Computed values

compound	symmetry	system	theory	energy relative to the unstrained cell [meV/atom]	mean in-plane stress, positive in tension [GPa]
HfZrS4	P-3m1	+1.5% biaxial strain in the (0001) plane	LDA	5.049	2.541